BaZrAs$_{2}$O$_{8}$ in P$\bar{3}$m1 by SevenNet-l3i5 (machine-learned potential) → elastic constant C44 33.75 GPa, Poisson's ratio (Hill average) 0.281, longitudinal speed of sound in a polycrystal 4.829 km/s, transverse speed of sound in a polycrystal 2.666 km/s, elastic Debye temperature 342.6 K
Ga$_{4}$AlSb$_{5}$ in I$\bar{4}$ by DFT (LDA) → elastic constant C13 40.16 GPa, elastic constant C33 88.61 GPa, elastic constant C44 42.86 GPa, Poisson's ratio (Hill average) 0.248, Vickers hardness (empirical estimate) 5.148 GPa, longitudinal speed of sound in a polycrystal 4.323 km/s
V$_{2}$CuSi in P4/mmm by AM05 (remark: doubtful) → mean Fermi velocity 3.707 10⁵ m/s
AlVCl$_{6}$ in R$\bar{3}$ by SCAN (remark: doubtful: it includes the strain energy of another functional's geometry) → energy of mixing from VCl3 and AlCl3 in the R-3c structure 0.267 meV/atom
AuInAg$_{2}$ in P4/mmm by rSCAN → density of states within about 0.2 eV of the Fermi level 0.257 states/eV per atom
magnesium metagermanate ilmenite, -0.5% uniaxial strain along [0001] by DFT (r2SCAN) → energy relative to the unstrained cell 0.282 meV/atom, uniaxial stress, positive in tension -1.465 GPa
Hg8S3SeTe4 in P3m1 by PET-OMat-S (machine-learned potential) (remark: without LO-TO splitting) → highest zone-center phonon 235 cm⁻¹
Pd4AuSn in C2 by DFT (PBEsol) → computed band gap 0.0 eV
Ag$_{2}$MnGeS$_{4}$ in I$\bar{4}$ by PBEsol+DMFT → largest lasting moment of a d shell in the paramagnet 4.751 μB, largest instantaneous moment of a d shell 4.777 μB
Ga$_{2}$B$_{2}$N$_{3}$Sb in R3m by hybrid DFT (HSE06) → density of states within about 0.2 eV of the Fermi level 0.087 states/eV per atom
Y2O2S in C2/c by DFT (PBEsol) → mean distance from the Y site to its 3 nearest neighbours 2.230 Å
CsSnBr$_{3}$ (cesium tin tribromide) in R$\bar{3}$c by r2SCAN+D3(BJ)-ATM → formation energy -1.5 eV per atom